HSE06 + spin-orbit coupling run on Na2GeO3 [#36], electrons in the conduction band finished: highest power factor over relaxation time (300 K) = 2.7 ×10¹⁰ W/(m K² s), highest power factor over relaxation time (600 K) = 7.6 ×10¹⁰ W/(m K² s), highest power factor over relaxation time (900 K) = 14 ×10¹⁰ W/(m K² s)